DFT results

formula & space group & case & functional & remark & result \\
\hline
Sc5Sb3S & #193 & - & MACE-MPA-0 (machine-learned potential) & - & shear modulus (Hill average) 43.42 GPa; Young's modulus (Hill average) 111.6 GPa; elastic constant C11 164.8 GPa; elastic constant C12 68.65 GPa; elastic constant C13 51.85 GPa; elastic constant C33 119.9 GPa \\
Hf2Sn3S9Se & #8 & - & PET-MAD-S 1.6+D3(BJ) (machine-learned potential) & - & formation energy -1.1 eV/atom \\
Mg2HgZn3S6 & Cm & Sb substituting for Zn (site 3 of 3), 1 in 9 & GW (G0W0 from HSE06) & doubtful & theoretical widest gap near the Fermi level 1.549 eV \\
(11-20) Hf2AsP surface & #194 & thickness t = 7.4 Å & LDA & doubtful: it includes the strain energy of another functional's geometry & surface energy 2.0 J/m2 \\
Ni7PtCu & Fmm2 & - & SevenNet-l3i5 (machine-learned potential) & - & volume 11 Å³/atom \\
VCr2Mn3 & P4/mmm & (110) surface, 9.9 Å film & PBEsol & - & work function 4.9 eV \\
VB3 & #12 & - & PBEsol & without LO-TO splitting & highest zone-center phonon frequency 908 cm-1 \\
Y3Sc2In3N8 & #8 & neutral Y on the In site (site 3 of 3), simulation box of 32 atoms & r2SCAN & - & mean outward shift of the defect site's first shell of neighbours 0.024 Å; largest shift of a host atom 0.056 Å \\
(010) CaH2PbO2Br2 surface & #8 & thickness t = 7.8 Å & LDA & - & electron affinity 2.9 eV \\
(010) IrIn2BiO8 surface & #65 & thickness t = 3.5 Å & r2SCAN & not the ground state & largest spin moment on one atom 0.812 μB \\
(101) Fe5Si surface & #123 & thickness t = 10.6 Å & HSE06 & - & net magnetic moment 2.3 μB/atom \\
HfTi2Co2Li3 & #40 & - & LDA & - & density of states within about 0.4 eV of the Fermi level 0.802 states/eV per atom \\
ZrTa4Co & #123 & - & PBEsol+DMFT & - & largest lasting moment of a d shell in the paramagnet 0.290 μB; largest instantaneous moment of a d shell 1.506 μB; mass enhancement of the quasiparticles 1.094 \\
Sr2NbO4 & I4/mmm & - & HSEsol & - & density of states within about 0.2 eV of the Fermi level 0.325 states/eV per atom \\
(10-10) RhCu5 surface & #155 & thickness t = 7.6 Å & GAM & doubtful: it includes the strain energy of another functional's geometry & surface energy 1.6 J/m2 \\
Cr2Pd9Zn & #123 & Mo on the Cr site, on 1 of 8 sublattice sites & PBEsol & not the ground state & substitution energy -0.5 eV \\